Calculated properties

Formula & Space group & System & Method & Lowest zone-center optical phonon frequency (negative if imaginary) [cm⁻¹] \\
\hline
Ba2CoAgC & P4/mmm & P = 3 GPa & HSE & 21.94 \\